First-principles data

Crystal  Case  Theory  Remark  Segregation energy relative to a substitutional site in bulk Ru (negative = favorable segregation) [eV]
Si at the (11-21)[1-100] symmetric tilt grain boundary in hcp Ru  substituting for Ru on the boundary plane, one solute atom per 0.84 nm²  r2SCAN meta-GGA  this method missed its lab check  -0.72